Crystal, Space group, Functional, Remark, ΔH_mix relative to Ca2SnBi (P4/mmm) and Ba2SnBi (P4/mmm) [meV per atom]
BaCaSnBi, Pmmm, r²SCAN, doubtful: the cell and its end members may not have kept one structure, 62.27